Calculated properties

r²SCAN+SOC gives a neutral missing strontium atom (VSr) in CaGaSiSr (Amm2) (28 atoms/cell) a density of states within about 0.4 eV of the Fermi level of 0.415 states/eV per atom.
GGA-PBEsol gives YCu3P2 (C2/m) a lattice constant a of 14.35 Å, a lattice constant b of 3.810 Å, a lattice constant c of 7.079 Å, a density of 6.557 g/cm³, a mean distance to the nearest neighbour of 2.381 Å and a β of the conventional cell of 116.6 °.
GGA-PBEsol predicts that a two-dimensional structure of cobalt aluminum chloride (CoAlCl₆) has an electron affinity of 5.37 eV.
r2SCAN meta-GGA gives Cu$_{2}$Pd$_{3}$ (P4/mmm) a density of states within about 0.2 eV of the Fermi level of 0.898 states/eV per atom.
r²SCAN+D3(BJ) gives a nanosheet of Hf$_{2}$S$_{4}$Se$_{2}$Ta (C2/m) (2 monolayers) a mean distance to the nearest neighbour of 2.526 Å, a height between the outermost atoms of 9.337 Å and a mean spacing of the layers of 6.072 Å.
HSE12 predicts that a (10-10)-cut slab of PbYbZn (roughly 8 angstroms thick) has a density of states within about 0.2 eV of the Fermi level of 0.475 states/eV per atom.
HSE06 hybrid DFT gives AuMg$_{2}$Rh (Fm-3m) a calculated band gap of 0.00 eV.
GGA-PBEsol gives CrNiMo2B2 (Pnc2) a density of states within about 0.4 eV of the Fermi level of 0.699 states/eV per atom and an energy of mixing from CrMoB and NiMoB in the P4/nbm structure of 24.50 meV/atom.
HSE06 hybrid DFT gives a neutral missing tin atom (VSn) (site 1 of 3) in GeO$_{8}$Sn$_{3}$ (Cm) (relative to the pure elements, supercell of 36 atoms) (remark: doubtful: it includes the strain energy of another functional's geometry) a formation energy of 12.19 eV.
HSE06 hybrid DFT predicts that neutral interstitial oxygen (O$_\text{i}$) in Mn$_{3}$O$_{6}$W (R-3) (40 atoms/cell) (remark: not the ground state) has a calculated widest gap near the Fermi level of 2.393 eV, a calculated gap between filled and empty levels of 2.393 eV, a net spin moment of the cell of 58 μB and a largest spin moment on one atom of 4.394 μB.
r2SCAN meta-GGA gives a neutral missing zirconium atom (VZr) in Se$_{2}$Si$_{2}$TiZr (P4mm) (48 atoms/cell) a mean outward shift of the defect site's first shell of neighbours of -0.021 Å and a largest shift of a host atom of 0.063 Å.
GAM gives Ba$_{5}$SSe$_{4}$ (Immm) a calculated band gap of 2.10 eV.
RS-DDH predicts that substitutional tungsten on the cadmium site (WCd) in CdP$_{2}$Si (I-42d) (1-in-8 replacement) (remark: doubtful) has a calculated widest gap near the Fermi level of 0.812 eV. In the lab, undoped CdP2Si (chalcopyrite, I-42d) shows a band gap of 2.2 eV (0 K).
HSE06 hybrid DFT predicts that CaYZn$_{4}$(100) (Immm) (8.8 Å slab) has a work function of 3.63 eV.
BLYP gives Hf$_{2}$MgZr (P4mm) a density of states within about 0.4 eV of the Fermi level of 0.919 states/eV per atom.
r2SCAN meta-GGA predicts that BaCoGa4 (Pmma) has a density of states within about 0.4 eV of the Fermi level of 0.451 states/eV per atom.